Simulation summary

According to GGA-PBE, AlGaO₆Zn₃ (R3m, No. 160) has a density of 5.242 g/cm³, a mean distance to the nearest neighbour of 1.957 Å, a lattice constant a of 3.190 Å, a lattice constant c of 41.93 Å and a mean distance from the Al site to its 3 nearest neighbours of 1.842 Å.